When Pb substituting for Al in Sr3Al2As4 (C2/c) (1 in 8) is calculated with DFT (r2SCAN), the net μ$_{spin}$ per cell is 1 Bohr magnetons and the highest spin magnetic moment among all atomic sites is 0.107 Bohr magnetons.